First-principles data

1. ZrHfO4 (Cmmm, orthorhombic), Mn on the Zr site: r2SCAN with HSE06 band edges (remark: a further charge may be stable; this method missed its lab check) q_min (lowest stable charge state) -2 e
2. amorphous In-Ga-Zn oxide (In:Ga:Zn = 1:3:2), O atom (bonded to 3 Ga; 2.86 Å from the defect) at an O vacancy (charge +2; the missing O was bonded to 3 Ga; nearest metals Ga at 1.9 Å, Ga at 2.1 Å, Ga at 2.4 Å, Ga at 3.3 Å and Ga at 3.3 Å): HSE06 on r2SCAN geometries (remark: such values missed their lab check; a learned potential made the glass; includes a lasting rearrangement of the glass) ¹⁷O quadrupolar coupling constant C_Q 5.35 MHz
3. bare Nb(110) surface, ordered monolayer of the thiol C6H6S (R-SH → RS* + ½ H2, R = phenyl), molecular coverage 3.72 nm⁻², 2 per periodic cell: BEEF-vdW on rev-vdW-DF2 geometries (remark: not checked against measurements; a ring has leant over, and binds through its carbons) average reaction energy per adsorbate (uncoated surface and gas as reference, negative = favourable) -2.58 eV
4. AlN (P6_3mc, hexagonal), Be_Al at an (a+c)-type threading mixed dislocation, b = 1/3⟨11-23⟩, line direction [0001], slip plane (1-100), lowest-energy core found, one defect every 10.0 Å along the line: r2SCAN (remark: not checked against measurements) ε(0/-1) − E_VBM,bulk at the core 1.17 eV, ε(0/-1) − E_VBM in the bulk 0.51 eV
5. Si0.75Ge0.25(001)/SiO2 heterostructure with the Si0.75Ge0.25 epitaxially strained to Si, Si dangling bond (backed by three Si) (charge -1; 0.5 Å into the Si0.75Ge0.25 from the interface; nearest its centre are Si at 0.0 Å, Si at 2.4 Å and Si at 2.4 Å) in a stack: PBEsol on HSE06 geometries (remark: atoms' shifts narrowly missed their lab check; one small model of the interface; the alloy is an ordered stand-in) initial-state Si 2p XPS shift produced by the defect at a single atomic site 0.0 Å from its center -0.96 eV, defect-induced ΔE_B(Si 2p) (initial state, one atom 2.4 Å from the defect center, lower of 2 distinct values there) -0.53 eV, defect-induced initial-state Si 2p binding-energy shift averaged over 2 atoms 2.4 Å from the defect center (higher-valued of 2 site types at that distance) -0.45 eV, initial-state O 1s XPS shift produced by the defect at a single atomic site 3.2 Å from its center -0.28 eV, initial-state O 1s XPS shift produced by the defect at a single atomic site 3.3 Å from its center -0.47 eV, initial-state O 1s XPS shift produced by the defect at a single atomic site 3.5 Å from its center -0.29 eV
6. GaAs(110) with one OH adsorbed at each top-layer Ga site and one H at each top-layer As site, Ti atom (in Cl3Ti; bonded to 3 Cl, and to O of the surface) of the adsorbed product of the step O-H* + TiCl4 → O-TiCl3* + HCl, adsorbed at a surface density of 0.74 × 10¹⁴ per cm²: r2SCAN on r2SCAN+rVV10 geometries (remark: the surface is metastable, as it has a lower form; the product may have lower forms; less sure, as electrons probably drifted into a level that the hole pulls down) final-state Bader charge of Ti, including the core-hole charge 1.80 e, Bader electrons gained by the adsorbate upon core-hole creation (overestimates the charge transfer) 0.70
7. one Nb adatom at the triangular-microfaceted B step of the Pt(111) surface: RPBE (remark: the adatom is metastable, as it's lower once it enters or rearranges the surface) energy change for attachment to the step from the lower terrace, relative to the terrace site -1.002 eV
8. interstitial B in a stack of amorphous HfO2 between TiN(001) electrodes, 1.3 Å from the electrode's outer plane at interface 1, 8.6×10¹³ per cm²: PBEsol (remark: one site in one model) number of electrons donated to the metal gate by the defect, Bader partitioning 0.71, net Bader charge of the B atom 1.01 e
9. In-Ga-Zn oxide (amorphous, 2:1:1 metal atomic ratio), Zn atom (bonded to 4 O; to 5 O without the defect; 2.63 Å from the defect) at an O vacancy with one H 2.3 Å away (charge -1; as H on metal; the missing O was bonded to 1 In, 1 Ga and 1 Zn; the metals nearest to the vacant site are Ga at 1.6 Å, In at 1.8 Å, Zn at 2.6 Å, Zn at 2.9 Å and Ga at 3.4 Å): HSE06 on r2SCAN geometries (remark: such values missed their lab check; a learned potential made the glass; metals trap two of the electrons, and in HSE06 such forms are almost never as stable as charge +1) C_Q(⁶⁷Zn) 33.1 MHz
10. OH-terminated α-cristobalite SiO2(101) with 4.9 OH nm⁻² as single silanols, reaction O-Ge(OMe)3* + Se(SiMe3)2 → O-Ge(OMe)2(Se(SiMe3))* + SiMe3(OMe) (ligand swap with a co-reactant; following O-H* + Ge(OMe)4 → O-Ge(OMe)3* + MeOH; the grafted Ge is bonded to one O of the surface), simulation box cross-sectional area: 1.63 nm2: HSE06-D3(BJ)//r2SCAN+rVV10 theoretical gap between the highest occupied and lowest unoccupied levels of the unreacted thin slab (surface states included) 7.11 eV, energy of the slab's highest occupied state with respect to vacuum prior to reaction -8.29 eV, slab LUMO energy relative to vacuum before the reaction step -1.18 eV, theoretical transition-state bandgap of the thin slab with surface states included 5.25 eV, theoretical thin-slab band gap including surface states after the reaction and removal of any gaseous product 5.52 eV, energy of the slab's highest occupied state with respect to vacuum after reaction and desorption of any gaseous byproduct -6.81 eV
11. substitutional Mg on the Ga site at the 180° domain wall lying in the (11-20) plane of wurtzite GaN, a-plane (armchair) inversion domain boundary, q = -1, one defect in every 114 Å² of boundary, no bowing during motion: r2SCAN on r2SCAN+rVV10 geometries (remark: not checked against measurements) clean-wall barrier for an equal wall area 2.256 eV
12. 4H-SiC (P6_3mc, hexagonal), Ag on the Si site, 4H polytype, charge +1, spin 1, on the hexagonal site of Si, about C1 symmetry, nucleus: C with 3 Si at 1.85 to 1.89 Å and 1 Ag at 2.12 Å, 3.51 Å from the atom with the most spin: DD-PBE0 on HSE06 geometries A_iso(¹³C) 10.9 MHz, dipolar ¹³C hyperfine coupling constant T (A∥ = a_iso + 2T) 11.6 MHz, ∫(ρ↑ − ρ↓) dV over the atom's Voronoi cell 0.249 electrons
13. clean rutile SnO2(110), ordered monolayer of the amine C10H6F17N (R-NH2 → RNH2*, R = 1H,1H,2H,2H-perfluorodecyl), molecular coverage 1.86 nm⁻², 2 per periodic cell: BEEF-vdW on rev-vdW-DF2 geometries (remark: not checked against measurements; sensitive to the slab's thickness) average reaction energy per adsorbate (uncoated surface and gas as reference, negative = favourable) -2.31 eV
14. orthorhombic Sb2Se3, I on the Se site, at the 4c position, 3 × Sb at ⟨d⟩ = 2.76 Å, Δμ = 0 for every species exchanged, relative to its elemental phase: r2SCAN+rVV10 with HSE06 band edges (remark: a lower state may be missing; not checked against measurements) E_form (E_F at midgap) 0.13 eV, ground-state defect charge for E_F − E_V = E_g/2 1 e
15. splitting of the silicon model compound SiH(SiH3)2-SiH3 at the Si-Si bond by the HF2⁻ anion in water, 1 M etchant, no further explicit water, direct path not via an adduct: ωB97M-V/C-PCM//B3LYP-D4 (remark: this method missed its lab check; B3LYP-D4 and ωB97M-V disagree, so the saddle may be misplaced; a lower path may exist; with so few waters the barrier may be far off) ΔG‡ at 25 °C (maximum rise in G from the reactants or any prior minimum) 84.3 kJ/mol, log10 of the Eyring rate constant per bond (s⁻¹) at 25 °C and 1 M etchant -2.0
16. tetragonal TiSrO3, W on the Ti site, charge +1, spin 1/2, about C1 symmetry, nucleus: Ti with 6 O at 1.89 to 2.00 Å, 3.92 Å from the atom with the most spin: DD-PBE0 on HSE06 geometries (remark: not checked against measurements; some of the distortion may be the host's own) ⁴⁷Ti QCC 8.17 MHz
17. H-terminated Si(110) (one H per surface Si atom), reaction Si-H* + Si2Cl6 → Si-Si(SiCl3)Cl2* + HCl (ligand exchange on a hydrogen-ended surface; SiCl3 = trichlorosilyl), simulation box cross-sectional area: 1.25 nm2: HSE06-D3(BJ)//r2SCAN+rVV10 (remark: not checked against measurements) reactant adsorption energy (negative if bound) -0.55 eV, E(separated products) − E(separated reactants) 0.44 eV, E_rxn at the preferred site among those considered (non-interacting reactants to non-interacting products) 0.35 eV, ΔE (separated reactants → adsorbed products, before desorption) 0.20 eV, volatile by-product desorption energy 0.23 eV
18. (0001) face of beta-Si3N4 carrying 6.0 NH2 sites and 6.0 NH sites per nm², band of the scissor of NH2 bonded to Hf (2 modes per cell) at the reacting site after the step N-Hf(NH2)(NEtMe)2* + NH3 → N-Hf(NH2)2(NEtMe)* + HNEtMe (earlier: Hf(NEtMe)4 binds at N-H and loses NEtMe as HNEtMe, then NH3 replaces the grafted group's NEtMe with NH2, releasing HNEtMe), computational cell 1.5 nm² in area: r2SCAN+rVV10 (remark: such values missed their lab check in r2SCAN+rVV10; the product may have lower forms) lowest harmonic normal-mode frequency within the band 1527 cm^-1, maximum harmonic wavenumber among the band's modes 1540 cm^-1, harmonic IR band position for out-of-plane polarization 1530 cm^-1, harmonic frequency ω as probed by a surface-parallel IR field 1536 cm^-1
19. In-Ga-Zn oxide (amorphous, 2:1:3 metal atomic ratio), In atom (bonded to 5 O; 2.72 Å from the defect) at interstitial H (charge +1; as a hydroxyl; nearest metals In at 2.6 Å, Ga at 2.6 Å, In at 2.7 Å, In at 3.1 Å and In at 3.2 Å): HSE06 on r2SCAN geometries (remark: such values missed their lab check, which had only other elements; a learned potential made the glass; includes a lasting rearrangement of the glass) ¹¹⁵In C_Q -158 MHz
20. AlMo3 (Pm-3n, cubic), Ru diffusion via vacancies, substitutional on the Mo site, paired with V_Mo: r2SCAN (remark: not checked against measurements) solute–vacancy binding energy (positive = attractive) 0.36 eV
21. β-ZrF4(100) slab, reaction Zr(OH)* + 3 F* → Zr vacancy + ZrF3(OH)(g) at a top Zr atom (originally bonded to 6 F), periodic surface cell, 1.54 nm² in area: rev-vdW-DF2//r2SCAN+rVV10 (remark: not checked against measurements) E_des(etch product) 2.81 eV
22. outward diffusive transport of hydrogen at the aluminum termination of θ-CuAl2(001), H coverage 9.6 nm⁻² (7 per cell), least strongly bound atom, lowest-energy site at depth 2.15–5 Å → lowest-energy subsurface site at depth ≤ 2.15 Å, others stay on the surface: rev-vdW-DF2 (remark: not checked against measurements; a lower minimum on the inner side makes the barrier from there higher; the saddle leads to a state with another adatom moved; not the effective barrier, as the route passes a lower minimum that would trap the atom) transition-state energy relative to the initial state, excluding zero-point energy 0.42 eV
23. amorphous Ga-Zn-O with Ga:Zn = 2:1, O atom (bonded to 1 Ga and 2 Zn; 2.58 Å from the defect) at interstitial H (charge -1; as H on metal; nearest metals Ga at 1.6 Å, Ga at 2.7 Å, Zn at 3.0 Å, Zn at 3.0 Å and Ga at 3.1 Å): LAK on r2SCAN geometries (remark: such values missed their lab check; a learned potential made the glass; usually not the lowest form at this charge) ¹⁷O quadrupolar coupling constant C_Q 4.62 MHz
24. bare InP(110), reaction Ga(C2H5)3(g) → Ga(C2H5)2* + C2H5* (dissociative adsorption; Ga(C2H5)2 goes to the P atom and C2H5 to the In atom) at two top atoms that face each other across a trough (bare In and bare P), slab model with a 1.47 nm² lateral cell: rev-vdW-DF2//r2SCAN+rVV10 (remark: r2SCAN+rVV10 missed its lab check on barriers) energy barrier measured from the adsorbed state 0.10 eV, TS energy vs. separated reactants -1.17 eV, activation energy of the reverse reaction 0.06 eV, overall activation energy, largest rise from any state to a later one 0.10 eV